Calculations on a hydroxyl's O at interstitial H (charge -1; with two electrons trapped on metals) in amorphous In-Ga oxide (In:Ga = 3:1) with HSE06 on r2SCAN geometries (remark: such values missed their lab check; a learned potential made the glass; most sites may ionize in a larger cell; some sites aren't minima in HSE06; some sites include a lasting rearrangement of the glass; most sites are probably less stable than at charge +1) yield a mean magnitude of the nuclear quadrupole coupling constant C_Q of ¹⁷O over the 9 sites bonded to 3 In of 4.28 MHz and a mean magnitude of the ¹⁷O quadrupolar coupling constant C_Q over the 4 sites coordinated by 1 In and 1 Ga of 5.24 MHz.

Calculations on the O atom (of those within 4 Å) whose 1s level changes most at interstitial H (charge -1) in non-crystalline In–Ga–Zn oxide with [In]:[Ga]:[Zn] = 2:1:2 with HSE06 on r2SCAN geometries (remark: such values missed their lab check; a learned potential made the glass; some sites aren't minima in HSE06; some sites include a lasting rearrangement of the glass; most sites probably have a lower form) yield a size of the quadrupole coupling C_Q of ¹⁷O, mean over the 5 sites where it's bonded to 1 In, 1 Ga and 1 Zn of 4.49 MHz and a mean magnitude of the ¹⁷O quadrupolar coupling constant C_Q over the 4 sites coordinated by 1 In and 3 Zn of 3.18 MHz.